monoclinic copper(III) fluoride [C2/m], atomically thin sheet, number of layers: 2 by rVV10 → largest local magnetic moment (spin contribution) 1.099 μB
σ-nickel pyrophosphate, (010) face, 9.8-Å-thick slab by HISS (remark: not the ground state) → largest local magnetic moment (spin contribution) 1.801 μB
rhombohedral Ni3PtO6 [R3] by DFT-PBEsol → largest local magnetic moment (spin contribution) 1.258 μB
orthorhombic magnesium orthovanadate [Cmce], substitutional chromium impurity at the magnesium site (site 1 of 2), 1 in every 6 substituted by DFT-r2SCAN (remark: doubtful: differences from other cells or methods may come from unequal k-meshes, smearings or other settings) → largest local magnetic moment (spin contribution) 2.784 μB
monoclinic RuLi3O4 [P2/c] by DFT-r2SCAN → largest local magnetic moment (spin contribution) 1.634 μB
triclinic VNCl4 [P-1], substitutional carbon impurity at the nitrogen site, 1 in every 6 substituted by HSE06+D3(BJ) (remark: doubtful: differences from other cells or methods may come from unequal k-meshes, smearings or other settings) → largest local magnetic moment (spin contribution) 0.858 μB
NaCl-type erbium monosulfide by DFT-HSE06 (remark: not the ground state) → largest local magnetic moment (spin contribution) 2.611 μB
KNaEuNbO5 [P4/nmm], (100) surface, 5.6 Å film by DFT-PBEsol → largest local magnetic moment (spin contribution) 6.011 μB